| formula | case | functional | remark | result |
|---|---|---|---|---|
| α-cristobalite SiO2(101) with 4.9 single silanols per nm² | etch step (*O)3SnF + H2O(g) → (*O)2SnF(OH)···*OH (H2O adding across the Sn-O back bond; Sn in place of the reacting Si atom), 1.63 nm² cell | HSE06-D3(BJ)//r2SCAN+rVV10 with a CCSD(T) cluster correction | not checked against measurements | E_ads of the reactant (negative if bound) -0.87 eV; E(product) − E(separated reactants) -0.54 eV |
| hydrogen-covered silicon (110) surface | reaction GeH2(g) + H* → GeH3* (insertion in a surface bond) at a surface Si atom, 1.25 nm² cell | ωB97M-V//r2SCAN+rVV10 with a CCSD(T) cluster correction | not checked against measurements | reactant adsorption energy (negative if bound) -0.69 eV; energy of the product relative to the separated reactants -2.03 eV |
| Cl-terminated Si(001)-(2×1) with one subsurface C atom directly below the reaction site | reaction GeH4(g) + Cl* → H* + GeH3Cl(g) (exchange with a surface group; the two bonds swap partners) at a surface Si atom, 2.36 nm² cell | RPBE//r2SCAN+rVV10 | not checked against measurements | reactant adsorption energy (negative if bound) 0.09 eV; reaction energy from separated reactants to separated products -0.07 eV; E(adsorbed products) − E(separated reactants), before desorption 0.01 eV; E_des of the gaseous product -0.08 eV |
| otherwise hydrogen-terminated Si(110) surface | reaction SiH4(g) → SiH3* + H* (dissociative adsorption; SiH3 goes to the Ge atom and H to the Si atom) at two bonded surface atoms (bare Si and bare Ge), 1.25 nm² cell | RPBE//r2SCAN+rVV10 | not checked against measurements | reactant adsorption energy (negative if bound) 0.17 eV; energy of the product relative to the separated reactants -1.30 eV |
| (01-12) face of α-AlF3 after addition of one AlF3 formula unit | ligand transfer F* + SiCl4 → Cl* + SiFCl3, which hands Cl to the added Al atom (originally bonded to 5 F), 1.92 nm² cell | RPBE//r2SCAN+rVV10 | not checked against measurements | reactant adsorption energy before reaction (negative means binding) 0.46 eV; energy of the adsorbed products relative to the separated reactants, before desorption 0.35 eV; reaction energy ΔE = E(separated products) − E(separated reactants), lowest-energy surface structure found -0.16 eV |
| clean Ge(111)-2×2 with adatoms | reaction Si2H6(g) → SiH3* + SiH3* (dissociative adsorption; SiH3 goes to the Ge adatom and SiH3 to the Ge rest atom) at an adatom and the nearest rest atom (bare Ge and bare Ge), 1.66 nm² cell | HSE06-D3(BJ)//r2SCAN+rVV10 | not checked against measurements | reactant adsorption energy (negative if bound) -0.54 eV; energy of the product relative to the separated reactants -1.55 eV |
| β-Si3N4(0001) with respective NH2 and NH surface densities of 6.0 and 6.0 nm⁻² | reaction N-SiH3* + NH2 → N-SiH2* + NH3 (hydrogen abstraction by a radical; following N-H* + SiH3(NiPr2) → N-SiH3* + HNiPr2; the grafted Si is bonded to one NH of the surface), 1.50 nm² cell | rev-vdW-DF2//r2SCAN+rVV10 | not checked against measurements; no other adsorption site was searched | E_ads before reaction (negative = bound) -0.19 eV |
| hydroxylated monoclinic HfO2(-111) with 2.3 terminal and 2.3 bridging OH/nm² | reaction O-H* + SiMe2(NMe2)2 → O-SiMe2(NMe2)* + HNMe2 (first ligand exchange), 1.31 nm² cell | RPBE//r2SCAN+rVV10 | not checked against measurements | reactant adsorption energy (negative if bound) 0.77 eV; reaction energy ΔE, separated reactants → separated products, at the most favorable site found -0.39 eV |